DFT results

HSE06 (relaxed in HSE06) gives low-density amorphous InGaZnO₄ (mass density 5.53 g/cm³) containing an O_i defect (site of a peroxide dumbbell at defect charge 0, one O lying 1.87 Å from Ga and 1.95 Å from Zn, its partner 1.96 and 2.19 Å from two Zn atoms) (remark: a learned potential made the glass; not checked against measurements, and a related check on crystals missed; one site in one model; includes a lasting rearrangement of the glass; the glass itself moved as HSE06 relaxed it) a transition level ε(0/1−) measured down from the CBM of 1.24 eV, a transition level ε(0/2−) measured from the VBM of 1.69 eV and a transition level ε(0/1−) measured from the VBM of 1.53 eV.